Computed values

r2SCAN+rVV10 gives O adsorbed on clean Cu(100), coverage 1.0 nm⁻² (1.01 nm^2 surface supercell) a mean Bader charge (added O bonded to 4 Cu) of -1.08 e and a mean O-Cu bond length (added O bonded to 4 Cu) of 1.965 Å. r2SCAN+rVV10 predicts that the rearranged, fluorinated (10-10) surface of wurtzite ZnO with fluorine on it, after exchange of 4.5 oxygen atoms per square nanometer for 2 F each (1.34 nm^2 surface supercell) (remark: a rebuilt layer, which a real surface needn't reach) has a mean Bader charge (added F bonded to 2 Zn) of -0.75 e and a mean F-Zn bond length (added F bonded to 2 Zn) of 1.925 Å. r2SCAN+rVV10 predicts that HCl-adsorbed hydroxylated hexagonal La₂O₃(0001) (0.8 HCl nm⁻², rearranged OH termination) (1.20 nm^2 surface supercell) has a mean Bader charge (added H bonded to 1 O) of 0.57 e and a mean H-O bond length (added H bonded to 1 O) of 0.968 Å. r2SCAN+rVV10 gives H adsorbed on clean Ru(0001), coverage 5.3 nm⁻² (0.76 nm^2 surface supercell) a mean Bader charge (added H bonded to 3 Ru, in an fcc hollow) of -0.29 e and a mean H-Ru bond length (added H bonded to 3 Ru, in an fcc hollow) of 1.892 Å.